DFT results

## AgZn3GaS5 in P1, Ga vacancy, site 1a at 0.01 0.19 0.6
r²SCAN with HSE06 band edges results
remark: further charges may be stable
number of unpaired electrons (q = +2): 1
number of unpaired electrons (q = +1): 0.00
number of unpaired electrons (q = -1): 0.00
number of unpaired electrons (q = -2): 1
number of unpaired electrons (q = -3): 0.00

## PtP2S6 in C2, P vacancy
r²SCAN+rVV10 with HSE06 band edges results
number of unpaired electrons (q = 0): 1
number of unpaired electrons (q = -1): 0.00

## GaNbO6Sr2 in I4/m, N dopant on an O site, reduced coordinates (0, 0, 0.25), position 4e
r²SCAN with HSE06 band edges results
number of unpaired electrons (q = +3): 2
number of unpaired electrons (q = +2): 1
number of unpaired electrons (q = 0): 1
number of unpaired electrons (q = -1): 0.00

## Ba8In8O19 in Cm, O vacancy, site 4b at 0.22 0.11 0.26
r²SCAN with HSE06 band edges results
remark: further charges may be stable; Its formation energy is below zero at every Fermi level, so either the crystal takes up this defect in bulk, or a competing phase that would limit it isn't listed
number of unpaired electrons (q = +2): 0.00
number of unpaired electrons (q = +1): 1
number of unpaired electrons (q = 0): 0.00
number of unpaired electrons (q = -2): 0.00

## Cu2O4W in P-1, Ta dopant on a W site, Wyckoff site 2i, x = 0.49, y = 0.07, z = 0.82
r²SCAN with HSE06 band edges results
remark: further charges may be stable
number of unpaired electrons (q = 0): 1
number of unpaired electrons (q = -1): 0.00

## Na2PdO2 in Immm, Na vacancy
r²SCAN with HSE06 band edges results
remark: further charges may be stable
number of unpaired electrons (q = 0): 1
number of unpaired electrons (q = -1): 0.00

## AsBePSi in I212121, Si vacancy
r²SCAN with HSE06 band edges results
remark: further charges may be stable
number of unpaired electrons (q = +2): 0.00
number of unpaired electrons (q = +1): 1
number of unpaired electrons (q = 0): 0.00

## inverse spinel O4SnZn2 in Imma, Zn-on-Sn antisite
r²SCAN with HSE06 band edges results
remark: further charges may be stable
number of unpaired electrons (q = +1): 1
number of unpaired electrons (q = -1): 1
number of unpaired electrons (q = -2): 0.00

## roquesite (CuInS2), Cu-on-In antisite
r²SCAN with HSE06 band edges results
remark: further charges may be stable
number of unpaired electrons (q = 0): 2
number of unpaired electrons (q = -1): 1

## SrGeO3 in P-1, Li on Sr's site, site 2i at 0.42 0.84 0.99
r²SCAN with HSE06 band edges results
remark: further charges may be stable
number of unpaired electrons (q = 0): 1
number of unpaired electrons (q = -1): 0.00

## CuNbO3 in C2/m, C dopant on an O site, Wyckoff site 4i, x = 0.13, y = 0, z = 0.44
r²SCAN with HSE06 band edges results
remark: further charges may be stable
number of unpaired electrons (q = +4): 0.00
number of unpaired electrons (q = +3): 1
number of unpaired electrons (q = +2): 0.00
number of unpaired electrons (q = -2): 0.00

## stannite-type Cu2GeHgS4, Cu-on-Hg antisite
r²SCAN with HSE06 band edges results
number of unpaired electrons (q = 0): 1
number of unpaired electrons (q = -1): 0.00

## SiS2 in P21/c, Al on Si's site
r²SCAN+rVV10 with HSE06 band edges results
remark: further charges may be stable
number of unpaired electrons (q = 0): 1
number of unpaired electrons (q = -1): 0.00

## O6Sr3W in R-3, native O interstitial
r²SCAN with HSE06 band edges results
number of unpaired electrons (q = +2): 0.00
number of unpaired electrons (q = +1): 1
number of unpaired electrons (q = 0): 0.00
number of unpaired electrons (q = -2): 0.00

## TeZn in P63mc, O dopant on a Te site, Wyckoff position 2b at (1/3, 2/3, 0.84)
r²SCAN+rVV10 with HSE06 band edges results
number of unpaired electrons (q = 0): 0.00
number of unpaired electrons (q = -1): 1
number of unpaired electrons (q = -2): 0.00

## C12H16CaK2N12O16 in C2/m, La dopant on a Ca site
r²SCAN+rVV10 with HSE06 band edges results
remark: further charges may be stable
number of unpaired electrons (q = +1): 0.00
number of unpaired electrons (q = 0): 1